Calculated properties

Q: What does r2SCAN+rVV10 on rescaled rev-vdW-DF2 geometries give for Ru_Nb in NbSi2(10-12) (Si-terminated, site depth 4.1 Å) (remark: the same calculation in rev-vdW-DF2 missed its lab check on pure metals)?
A: The substitution energy (Ru taken from solid Ru, Nb returned to solid Nb) is 0.77 eV.

Q: What does r2SCAN with HSE06 band edges give for the point defect Mg_{C} in diamond (carbon) (with the pure elements as reservoirs) (remark: not converged with the cell's size; not checked against measurements)?
A: The formation energy with Fermi level in mid gap is 10.88 eV and the most stable charge with Fermi level in mid gap is -1 e.

Q: What does PBEsol ΔSCF on r2SCAN+rVV10 geometries give for a Si atom (bonded to 2 H and 2 N, and to O of the surface) of intact adsorbed SiH2(NHtBu)2 on clean α-Al2O3(0001) (coverage 0.73 per nm²) (remark: its lab check passed, but had no case like this; partly dissociated, with a bond stretched by over 18%; a bond of the surface opens)?
A: The core-level Si 2p3/2 binding energy (from the vacuum level of the adsorbate-free surface, calibrated to one measured line) is 106.53 eV.

Task: estimate the r2SCAN meta-GGA result for polar o-Hf0.5Zr0.5O2 with 6.25% of the cations replaced by Sc and 1.56% of the O sites left vacant as compensation (stress-free, one quasi-random Hf15Zr15Sc2O63 cell) (remark: not checked against measurements).
Answer: mean optical permittivity 4.83

Q: What does HSE06 hybrid DFT give for V_O + N near the interface of a-SiO2 on a-InGaZnO4 (model 2) (1.8 Å into the amorphous SiO2 from interface 2) (remark: one site in one model; this method missed its lab check)?
A: The isotropic N-14 hyperfine coupling of the atom with the most spin (charge state 0) is 22.9 MHz.

Q: What does r2SCAN on r2SCAN+rVV10 geometries give for a C atom (in C5H8O2; bonded to 3 H and C; one of 2 alike) of reacted acetylacetone (enol) (turned into C6H11O2 (with CH3 from the slab, on Si)) on α-cristobalite SiO2(101) with 4.9 Si-CH3 per nm² (coverage 0.61 per nm²) (remark: other products may be lower)?
A: The Bader charge of C (ground state) is -0.01 e, the Bader charge of C (with the core hole, counting its charge) is -1.13 e, the adsorbate's gain of Bader electrons with the core hole (which overstates the charge transfer) is 0.24 and the range of the initial-state C 1s shifts over the like atoms (highest less lowest) is 0.25 eV.

Q: What does ωB97M(2)//PBE0-D3(BJ) give for the gas-phase reaction SiCl(CH3)3 → SiCl(CH2)(CH3)2 + H (remark: not checked against measurements)?
A: The reaction enthalpy at 298 K is 428.8 kJ/mol.

Task: estimate the r2SCAN + T-matrix and Boltzmann transport result for the point defect Bi_{Ge} in zinc blende Ge0.5Si0.5 (ordered model, charge +1, no free-carrier scattering, 1e20 defects/cm³) (remark: this method missed its lab check on dopants that give free carriers; the real, disordered material conducts heat much less well).
Answer: lattice thermal conductivity at 300 K (free paths limited by boundaries to 20 nm) 8.02 W/(m K), lattice thermal conductivity at 300 K (free paths limited by boundaries to 100 nm) 16.2 W/(m K) and lattice thermal conductivity at 300 K (free paths limited by boundaries to 1000 nm) 26.1 W/(m K)